First-principles data

crystal & space group & system & method & remark & result \\
\hline
In5AsSb4 & Cm & (010) surface, 9.1 Å film & HISS+SOC & - & conduction band minimum below the vacuum level 3.64 eV \\
rhombohedral MgSc$_2$Au$_4$In & R$\bar{3}$m & - & DFT (PBEsol) & - & DOS within ~0.4 eV of E$_F$ 0.466 states/eV per atom \\
rhombohedral Sc$_4$Rh$_2$NiGa & R$\bar{3}$m & - & r2SCAN+SOC & - & DOS within ~0.4 eV of E$_F$ 0.551 states/eV per atom \\
cubic Cu$_3$N & - & Cr-for-Cu substitution, 8.33% Cr-doped & SCAN & doubtful: differences from other cells or methods may come from unequal k-meshes, smearings or other settings & largest local spin magnetic moment μ$_{spin}$ 3.945 μB \\